Computed values

At the DFT-r2SCAN level, Ga substituting for Ge in plane 4 (site 3, 2 Ge and 2 Si neighbors) at the a-Ti₀.₅₀(Si,Ge)0.50/Si₀.₅Ge₀.₅ interface, sample 10 shows an excess volume introduced by the dopant of -2.28 Å3, an energy remaining after the dopant is removed of 0.00033 eV and a size of the volume change retained after the dopant is taken out of 0.42 Å3.
According to DFT-r2SCAN, S for Si in the film (site 11, with 7 Ti and 2 Si as neighbours) at a contact of amorphous Ti0.50Si0.50 on Si, sample 7 has an excess volume introduced by the dopant of 2.91 Å3, an energy remaining after the dopant is removed of 0.00011 eV and a size of the volume change retained after the dopant is taken out of 0.084 Å3.
According to DFT-r2SCAN, Sb for Si in plane 2 (site 1, with 4 Si as neighbours) at a contact of amorphous Ti0.50Si0.50 on Si, sample 14 has an excess volume introduced by the dopant of 6.23 Å3, an energy remaining after the dopant is removed of 0.00033 eV and a size of the volume change retained after the dopant is taken out of 0.0089 Å3.
At the DFT-r2SCAN level, Al substituting for Ge in plane 4 (site 3, 1 Ge and 3 Si neighbors) at the a-Ti₀.₅₀(Si,Ge)0.50/Si₀.₅Ge₀.₅ interface, sample 4 shows an excess volume introduced by the dopant of -1.02 Å3, an energy remaining after the dopant is removed of 0.00060 eV and a size of the volume change retained after the dopant is taken out of 0.60 Å3.
According to DFT-r2SCAN, the carbon interstitial at site 2 (3 Ti, 1 Ge and 4 Si neighbours) in an amorphous Ti₀.₅₀(Si,Ge)0.50 contact layer on Si₀.₅Ge₀.₅ (sample 16) has an excess volume introduced by the dopant of 14.0 Å3, an energy remaining after the dopant is removed of 0.093 eV and a size of the volume change retained after the dopant is taken out of 7.7 Å3.
According to DFT-r2SCAN, the In_Ge defect with 4 Ti, 2 Ge and 1 Si neighbours in amorphous Ti₀.₅₀(Si,Ge)0.50 at its contact with the Si₀.₅Ge₀.₅ substrate (site 11, wide sample 4) has an excess volume introduced by the dopant of 6.16 Å3, an energy remaining after the dopant is removed of 0.00099 eV and a size of the volume change retained after the dopant is taken out of 0.21 Å3.
According to DFT-r2SCAN, the arsenic dopant replacing silicon at film site 11, next to 8 Ti and 1 Si atoms, in sample 14 of an amorphous Ti₀.₅₀Si₀.₅₀ contact to silicon has an excess volume introduced by the dopant of 0.884 Å3, an energy remaining after the dopant is removed of -0.00022 eV and a size of the volume change retained after the dopant is taken out of 0.070 Å3.
According to DFT-r2SCAN, B for Si in the film (site 2, with 2 Ti, 1 Ge and 2 Si as neighbours) at a contact of amorphous Ti0.33(Si,Ge)0.67 on Si0.5Ge0.5, sample 2 has an excess volume introduced by the dopant of -8.53 Å3, an energy remaining after the dopant is removed of -0.00084 eV and a size of the volume change retained after the dopant is taken out of 0.099 Å3.
At the DFT-r2SCAN level, sample 3 of the a-Ti₀.₅₀(Si,Ge)0.50/Si₀.₅Ge₀.₅ contact stack with Sb in place of Si in the amorphous layer (site 4, coordination shell of 5 Ti, 1 Ge and 1 Si) shows an excess volume introduced by the dopant of 9.84 Å3, an energy remaining after the dopant is removed of -0.00065 eV and a size of the volume change retained after the dopant is taken out of 0.40 Å3.
At the DFT-r2SCAN level, a-Ti₀.₃₃Si₀.₆₇/Si (contact sample 2, dopant: Ga_Si, plane 3, site 1, NN: 4 Si) shows an excess volume introduced by the dopant of -1.76 Å3, an energy remaining after the dopant is removed of 0.00031 eV and a size of the volume change retained after the dopant is taken out of 0.18 Å3.
According to DFT-r2SCAN, the B dopant occupying Si site 1 in plane 1 of an amorphous Ti₀.₅₀Si₀.₅₀ contact to Si (1 Ti and 4 Si nearest neighbors, sample 10) has an excess volume introduced by the dopant of -9.45 Å3, an energy remaining after the dopant is removed of 0.00061 eV and a size of the volume change retained after the dopant is taken out of 0.15 Å3.
According to DFT-r2SCAN, the sulfur interstitial at site 3 (3 Ti, 1 Ge and 3 Si neighbours) in an amorphous Ti₀.₅₀(Si,Ge)0.50 contact layer on Si₀.₅Ge₀.₅ (sample 10) has an excess volume introduced by the dopant of 6.19 Å3, an energy remaining after the dopant is removed of -0.0020 eV and a size of the volume change retained after the dopant is taken out of 0.32 Å3.
At the DFT-r2SCAN level, the P dopant occupying Si site 3 in plane 1 of an amorphous Ti₀.₅₀Si₀.₅₀ contact to Si (4 Ti and 2 Si nearest neighbors, sample 7) shows an excess volume introduced by the dopant of -0.744 Å3, an energy remaining after the dopant is removed of 0.00048 eV and a size of the volume change retained after the dopant is taken out of 0.098 Å3.
According to DFT-r2SCAN, Se_Si at the a-Ti₀.₆₂(Si,Ge)0.38/Si₀.₅Ge₀.₅ contact (sample 2, plane 2, site 3, neighbors: 1 Ti, 2 Ge, 2 Si) has an excess volume introduced by the dopant of 11.0 Å3, an energy remaining after the dopant is removed of 0.00083 eV and a size of the volume change retained after the dopant is taken out of 0.49 Å3.
At the DFT-r2SCAN level, a substitutional phosphorus impurity at the a-Ti₀.₆₂(Si,Ge)0.38-on-Si₀.₅Ge₀.₅ contact (sample 2, atomic plane 2, Si site 1, first shell of 2 Ge and 2 Si) shows an excess volume introduced by the dopant of 1.70 Å3, an energy remaining after the dopant is removed of 0.0027 eV and a size of the volume change retained after the dopant is taken out of 0.068 Å3.
At the DFT-r2SCAN level, an amorphous Ti₀.₅₀Si₀.₅₀ contact on Si (sample 23) with Sn at void site 1 of the film, next to 4 Ti and 5 Si atoms shows an excess volume introduced by the dopant of 18.0 Å3, an energy remaining after the dopant is removed of 0.00058 eV and a size of the volume change retained after the dopant is taken out of 0.030 Å3.